Simulation summary

Crystal; Functional; Remark; Result
gas-phase reaction Mo(OiPr)5 → MoH(OiPr)4 + Me2CO; ωB97M(2)//PBE0-D3(BJ); not checked against measurements; ΔrH(298 K) 171.7 kJ/mol
vapor-phase ligand metathesis of RhCl3 with AlH3 giving RhHCl2 and AlH2Cl; ωB97M-V//ωB97X-D3(BJ); "not checked against measurements; a ground state's spin is unsure"; "reaction enthalpy ΔHr (298 K) -186.2 kJ/mol; Gibbs free energy of reaction at 100 °C and 1 bar -197.7 kJ/mol; Gibbs free energy of reaction at 200 °C and 1 bar -200.9 kJ/mol; Gibbs free energy of reaction at 300 °C and 1 bar -204.1 kJ/mol; Gibbs free energy of reaction at 400 °C and 1 bar -207.4 kJ/mol"